First-principles data

Within r2SCAN+SOC, LaPdGa2Si [Imm2] is found to have a formation energy from the elements of -0.8 eV per atom.
Within vdW-DF-cx, PtNiSe4 [P2/m] is found to have a formation energy from the elements of -0.3 eV per atom.
Within r2SCAN+rVV10, Hf2InS [R3m] is found to have a formation energy from the elements of -0.9 eV per atom.
Within LDA, TiMo2Si2C5 [P3m1] is found to have a formation energy from the elements of 0.1 eV per atom.
Ti2CuGe [P4/mmm] was studied in MACE-MPA-0 (machine-learned potential), where its formation energy from the elements equals -0.4 eV per atom.
SrThCl6 [R-3] was studied in PBEsol+SOC (remark: doubtful: it includes the strain energy of another functional's geometry), where its formation energy from the elements equals -2.3 eV per atom.
Within rVV10, Cd3HgO4 [P2/m] is found to have a formation energy from the elements of -1.0 eV per atom.
Within r2SCAN+D4, In5PAsSb3 [Imm2] (remark: doubtful: it includes the strain energy of another functional's geometry) is found to have a formation energy from the elements of -0.2 eV per atom.
Within TM, Ge3S2Se2Te2 [P3m1] (remark: doubtful: it includes the strain energy of another functional's geometry) is found to have a formation energy from the elements of -0.1 eV per atom.
NiRu [P4/mmm] was studied in RPA@PBEsol (remark: doubtful: it includes the strain energy of another functional's geometry), where its formation energy from the elements equals 0.2 eV per atom.
Within PBEsol, Mo5Nb3 [P4/mmm] is found to have a formation energy from the elements of -0.1 eV per atom.
Al4As3Sb [P-4m2] was studied in MS-B86bl, where its formation energy from the elements equals -0.4 eV per atom.
Within PET-OMat-S (machine-learned potential), Hf3VC2Si2 [P3m1] is found to have a formation energy from the elements of -0.7 eV per atom.
Within SOGGA, LaAgMgAl4 [P4/mmm] is found to have a formation energy from the elements of -0.2 eV per atom.
LaHS2 [P21/m] was studied in PBEsol+D3, where its formation energy from the elements equals -1.6 eV per atom.
Within PBEsol, ScRuNiAl [F-43m] is found to have a formation energy from the elements of -0.6 eV per atom.
CsLiTiF6 [P312] was studied in SevenNet-0 (machine-learned potential), where its formation energy from the elements equals -3.2 eV per atom.
Mg2HgZn5Te8 [P3m1] was studied in r2SCAN+rVV10, where its formation energy from the elements equals -0.6 eV per atom.
Within r2SCAN+SOC, BaCuSn3 [I4mm] is found to have a formation energy from the elements of -0.4 eV per atom.
Within PBEsol+D3, Cu2InAlSe4 [I-4] is found to have a formation energy from the elements of -0.5 eV per atom.
CsRbLi2BrCl3 [Cm] was studied in r2SCAN, where its formation energy from the elements equals -2.1 eV per atom.
CaPdLiZn [R3m] was studied in PET-MAD-S 1.6 (machine-learned potential), where its formation energy from the elements equals -0.5 eV per atom.
Within PET-MAD-S 1.6 (machine-learned potential), Hg6SeSTe4 [C2] is found to have a formation energy from the elements of -0.2 eV per atom.
SrZn2 [I41/amd] was studied in PBEsol, where its formation energy from the elements equals -0.2 eV per atom.